Computed values

At the MS-B86bl level, tetragonal In₂Sc₄Y₂PN [#139] (remark: doubtful: the cell and its end members may not have kept one structure) shows a ΔH_mix relative to YSc₂InN (P4/mmm) and YSc₂InP (P4/mmm) of -5.043 meV/atom.